{"formula": "NaLi3Sn2O6", "sg": "P1, #1", "xc": "DFT (r2SCAN)", "static dielectric constant": 8.0}
{"formula": "Al8P7As", "sg": "F-43m", "xc": "DFT (PBEsol)", "remark": "doubtful", "static dielectric constant": 10.6}